Simulation summary

Compound	Symmetry	System	Theory	Remark	Result
Pt$_2$MnGa	Fm-3m, No. 225	on the lattice of Ni2MnGa	PBEsol	-	density of states within about 0.2 eV of the Fermi level 0.584 states/eV per atom; mean Fermi velocity 4.660 10⁵ m/s; spin polarisation near the Fermi level -33.96 %; largest spin moment on one atom 3.207 μB
Sc$_2$CoAl$_4$Ge$_2$	I4/mmm, No. 139	-	HSE06	-	density of states within about 0.2 eV of the Fermi level 0.190 states/eV per atom
rock-salt HgSe	-	at 4.5 GPa	HSE12s	-	density of states within about 0.2 eV of the Fermi level 0.367 states/eV per atom; mean Fermi velocity 6.933 10⁵ m/s
PdPt2SbTe	P21/m	on the lattice of PdPt2AsTe	SCAN	doubtful: the cells may differ in a second way, such as a distortion that only some of them made, so their differences needn't come from the stated change	density of states within about 0.2 eV of the Fermi level 0.340 states/eV per atom
L12 TiPt3	Pm-3m	-3% uniaxial strain along [110]	PBEsol	doubtful	density of states within about 0.2 eV of the Fermi level 0.460 states/eV per atom
HfCuGa$_2$	Cmcm, No. 63	-	BEEF-vdW	-	density of states within about 0.2 eV of the Fermi level 0.489 states/eV per atom
Ag$_7$Pb	Fm-3m, No. 225	-	r2SCAN+rVV10	-	density of states within about 0.2 eV of the Fermi level 0.266 states/eV per atom
TaW$_4$Cr$_4$	I4/mmm, No. 139	at 6 GPa	PBEsol	-	density of states within about 0.2 eV of the Fermi level 0.551 states/eV per atom
ZrPtIn	P-62m, No. 189	-	r2SCAN	-	density of states within about 0.2 eV of the Fermi level 0.276 states/eV per atom
Lu$_4$ScAl$_5$	P4/mmm, No. 123	on the lattice of Lu4ScIn5	PBEsol	-	density of states within about 0.2 eV of the Fermi level 0.720 states/eV per atom
Ta2Nb2SiC2	R3m	+1.2% biaxial strain in the (0001) plane	r2SCAN	-	density of states within about 0.2 eV of the Fermi level 0.548 states/eV per atom; mean in-plane stress, positive in tension 3.140 GPa
TiVIr6	P-6m2	at 10 GPa	r2SCAN+D3(BJ)	-	density of states within about 0.2 eV of the Fermi level 0.496 states/eV per atom
Ta$_3$MoN$_2$	P3m1, No. 156	+3% biaxial strain in the (0001) plane, other dimensions held	rMS-RPBEl	-	density of states within about 0.2 eV of the Fermi level 0.523 states/eV per atom; energy relative to the unstrained cell 36.91 meV/atom; mean in-plane stress, positive in tension 14.67 GPa
Cd$_4$HgSeTe$_4$	I4mm, No. 107	on the lattice of Pb4HgSeTe4	PBEsol	doubtful: a control may not isolate what it is meant to, or may not be quite as described	density of states within about 0.2 eV of the Fermi level 0.617 states/eV per atom
Fe$_2$Co$_3$	P3m1, No. 156	-	TASK	-	density of states within about 0.2 eV of the Fermi level 0.918 states/eV per atom; spin polarisation near the Fermi level -75.62 %; largest spin moment on one atom 2.803 μB
Co$_3$Pd$_5$	P4/mmm, No. 123	-3% biaxial strain in the (001) plane	TM	-	density of states within about 0.2 eV of the Fermi level 0.793 states/eV per atom; spin polarisation near the Fermi level -57.14 %; largest spin moment on one atom 2.016 μB
Hf$_3$NbCN$_3$	Amm2, No. 38	-0.5% biaxial strain in the (001) plane	MS-PBEl	-	density of states within about 0.2 eV of the Fermi level 0.288 states/eV per atom
Hf3Zr3GeSi2	P-62m	-	LDA	-	density of states within about 0.2 eV of the Fermi level 0.654 states/eV per atom
Au$_4$Zn$_4$Ge	I4/mmm, No. 139	-	HSE06	-	density of states within about 0.2 eV of the Fermi level 0.247 states/eV per atom
Nb4W2CoAl	R-3m	-	HSE06	-	density of states within about 0.2 eV of the Fermi level 0.302 states/eV per atom; spin polarisation near the Fermi level 7.23 %; largest spin moment on one atom 1.976 μB
ErZrCo$_2$	Fm-3m, No. 225	-1.5% biaxial strain in the (110) plane	HSE06	-	density of states within about 0.2 eV of the Fermi level 0.414 states/eV per atom; spin polarisation near the Fermi level 27.53 %; largest spin moment on one atom 2.739 μB; energy relative to the unstrained cell 5.657 meV/atom; mean in-plane stress, positive in tension -3.306 GPa
MnCoZn$_2$	I4/mmm, No. 139	at 3 GPa	HSE06	-	density of states within about 0.2 eV of the Fermi level 0.269 states/eV per atom; spin polarisation near the Fermi level -10.26 %; largest spin moment on one atom 4.069 μB
alpha′-Ag3In	Pm-3m	+2.4% uniaxial strain along [111]	r2SCAN	-	density of states within about 0.2 eV of the Fermi level 0.288 states/eV per atom; mean Fermi velocity 12.87 10⁵ m/s; energy relative to the unstrained cell 3.540 meV/atom; uniaxial stress, positive in tension 2.386 GPa
Ti$_3$Si	Fm-3m, No. 225	-	PBEsol	-	density of states within about 0.2 eV of the Fermi level 1.073 states/eV per atom; mean Fermi velocity 2.060 10⁵ m/s; spin polarisation near the Fermi level -29.91 %; largest spin moment on one atom 0.709 μB
Pd$_5$AuC$_2$	C2, No. 5	on the lattice of NiPd5C2	r2SCAN	-	density of states within about 0.2 eV of the Fermi level 0.298 states/eV per atom
TaIrCoZn	F-43m	-	PBEsol+SOC	-	density of states within about 0.2 eV of the Fermi level 0.473 states/eV per atom; largest spin moment on one atom 0.873 μB; largest orbital moment on one atom, in size 0.025 μB
Ag$_7$Ga$_2$	P-3m1, No. 164	+1% uniaxial strain along [0001]	r2SCAN	-	density of states within about 0.2 eV of the Fermi level 0.261 states/eV per atom; energy relative to the unstrained cell 0.566 meV/atom; uniaxial stress, positive in tension 0.981 GPa
Ge$_3$Si$_2$C	Cm, No. 8	at 3 GPa	GFN1-xTB (tight binding)	-	density of states within about 0.2 eV of the Fermi level 0.044 states/eV per atom
RuNiCu	Imm2	at 10 GPa	SCAN	-	density of states within about 0.2 eV of the Fermi level 1.273 states/eV per atom; mean Fermi velocity 2.294 10⁵ m/s
KPdF$_3$	Pm-3m, No. 221	-	AM05	-	density of states within about 0.2 eV of the Fermi level 0.264 states/eV per atom
Y$_2$Sb$_2$Te$_3$	R-3m, No. 166	-	r2SCAN+rVV10	-	density of states within about 0.2 eV of the Fermi level 0.955 states/eV per atom; elastic constant C11 34.65 GPa; elastic constant C12 32.34 GPa; elastic constant C13 1.46 GPa; elastic constant C33 26.14 GPa; elastic constant C44 4.46 GPa
Hf$_2$Rh$_2$GaAl	P-6m2, No. 187	-	HSE06	-	density of states within about 0.2 eV of the Fermi level 0.410 states/eV per atom